First-principles data

- Cu₅Al₉TiS₂₀ (112) surface (C2/m): DFT-r2SCAN surface energy 0.64 J m⁻²
- FeAl3N4 (P63mc), temperature: 300: DFT-r2SCAN proportion of heat-carrying phonon scattering due to four-phonon interactions in an r2SCAN BTE calculation at 300 K 2.5 %, Λ at κ_cum/κL = 0.5 (r2SCAN phonon BTE, 300 K) 374.5 nm, r2SCAN lattice thermal conductivity to linear CTE ratio κL/α at 300 K 39.22 MW/m
- Fe2Ga2As2O9 (Pbam), temperature: 300, mass of: Ga, mass: 27.0: Boltzmann equation in r2SCAN+U, with Ga's mass set to 27 (remark: without scattering by spins) b-axis κL at 300 K (r2SCAN+U, phonon BTE, one element's mass altered) 6.75 W/(m·K), r²SCAN+U Boltzmann transport lattice thermal conductivity κ_lat along c at 300 K with one element assigned a different mass 8.88 W/(m·K)
- K2FeO3 (C2/c): r2SCAN+U ρ_calc 3.30 g cm⁻³
- rock-salt SnP (Fm-3m): DFT-r2SCAN modulus of rigidity 49 GPa, E 124 GPa
- PbCu2O2 (C2/c), (11-1) surface: r2SCAN+U surface energy 0.49 J m⁻²
- NaLi3Be2F8 (Pmma): DFT-r2SCAN energy relative to the most stable decomposition products 29 meV per atom
- AgHg₂AlTe₄ (I-42m): G0W0 from r2SCAN (with r2SCAN's spin-orbit coupling added) calculated minimum direct band gap (G0W0+SOC) 0.78 eV, calculated energy difference between the lowest direct and fundamental quasiparticle gaps (G₀W₀ including spin–orbit coupling) 0.00 eV
- In₂PS (P-6m2): DFT-r2SCAN formation energy per atom -0.32 eV per atom
- WMoSe2S2 (Pmc21), (001) surface: r2SCAN+rVV10 surface energy 0.21 J m⁻²
- AgGaGeSiAs₄ (I-4), temperature: 300, grain: 50: DFT-r2SCAN lattice thermal conductivity along the most conductive direction at 300 K (BTE, r2SCAN) 9.97 W/(m·K), average lattice thermal conductivity κL at 300 K without isotope scattering (Boltzmann transport equation, r2SCAN) 9.46 W/(m·K), proportion of heat-carrying phonon scattering due to four-phonon interactions in an r2SCAN BTE calculation at 300 K 12.1 %, Λ at κ_cum/κL = 0.5 (r2SCAN phonon BTE, 300 K) 241.0 nm, lattice contribution to the thermal conductivity along a at 300 K (Boltzmann transport, r2SCAN functional) 9.97 W/(m·K), lattice thermal cond. κ_latt ∥ b (T = 300 K, r2SCAN, Boltzmann eq.) 9.97 W/(m·K)
- LaCrO₃ (lanthanum chromite) (Pnma), temperature: 300: Boltzmann equation in r2SCAN (remark: without scattering by spins) r²SCAN-calculated mean κph at 300 K 5.8 W/(m·K), minimum over directions of the lattice thermal conductivity κl at 300 K from r2SCAN Boltzmann transport 4.80 W/(m·K), anisotropy factor κ_lat(max)/κ_lat(min) at T = 300 K from the BTE with the r2SCAN meta-GGA 1.33 [measured: thermal conductivity 0.04 W/(cm K) (perovskite)]
- Hg₃S₂O₇ (C2): rev-vdW-DF2 ρ_calc 6.23 g cm⁻³, energy relative to the most stable decomposition products 41 meV per atom
- ThPtSn (F-43m), temperature: 300: Boltzmann equation in the hybrid HSE06 orientationally averaged κph at T = 300 K from the BTE with HSE06 force constants 5.78 W/(m·K), lowest principal lattice thermal conductivity (LTC) at 300 K from an HSE06 phonon BTE calculation 5.78 W/(m·K), ratio of κL along the most conductive direction to that along the least conductive at 300 K (Boltzmann transport, HSE06) 1.00, mean ratio of phonon linewidth to phonon frequency at 300 K from the Boltzmann equation with HSE06 force constants 0.90 %, ratio of coherences' conductivity κC to total lattice thermal conductivity at 300 K (Boltzmann equation, HSE06) 2.00 %
- L21 Mn₂TiSi: DFT-r2SCAN largest atomic magnetic moment 1.34 Bohr magnetons, μ_0M_s 0.49 T, absolute DOS spin polarization at EF 100 %
- Po2Te (C2): DFT-r2SCAN modulus of rigidity 14 GPa, E 35 GPa